Compound  Case  Functional  Remark  Mean QTAIM charge of the cations in cation plane 1 [e]  Mean QTAIM charge of the cations in cation plane 2 [e]  Mean QTAIM charge of the cations in cation plane 3 [e]  Mean QTAIM charge of the cations in cation plane 4 [e]  Mean QTAIM charge of the cations in cation plane 5 [e]  Mean QTAIM charge of the cations in cation plane 6 [e]
Co(0001)/w-GaN(0001)/Co(0001) junction in short circuit  8 cation planes thick, hcp Co strained to fit the film, abrupt single-domain model, planes counted from the interface that the polarization points away from  r2SCAN+rVV10  not checked against measurements; an electrode reconstructed  1.59  1.62  1.62  1.62  1.62  1.62